Calculated properties

NiAl3 [P-6m2], point defect Cu_Ni, 25% Cu doping; DFT-r2SCAN; DOS within ~0.4 eV of EF 0.394 states/eV per atom
ordered Hf0.5Ti0.5O2 [I-4m2], vanadium incorporated on the titanium sublattice, 1 out of 5; DFT-HSE06; calculated gap between the highest occupied and lowest unoccupied levels 2.728 eV; total magnetic moment per cell 1 Bohr magnetons; maximum spin magnetic moment on a single atom 0.784 Bohr magnetons
Y4P2S3 [P-6m2], point defect Cl_S, 1 out of 9; DFT-PBE (remark: doubtful: it includes the strain energy of another functional's geometry); substitution energy E_sub 0.07 eV
corundum-type Ga2O3 (0001), 4.5 Å thick; rSCAN; E_vac − E_VBM 6.58 eV
Mo3ReTe8 [Pmm2]; r²SCAN+rVV10; a-axis length 3.498 Å; lattice constant b 14.27 Å; lattice constant c 6.154 Å
rosiaite (PbSb2O6); SevenNet-l3i5 (machine-learned potential); ΔHf -1.43 eV per atom
dhcp Co (0001), 9.9 Å thick; DFT-PBEsol; magnetic moment per atom 1.60 Bohr magnetons per atom
TiMoC (11-20) [P3m1], 6.0 Å thick; DFT-PBE; vacuum work function 3.52 eV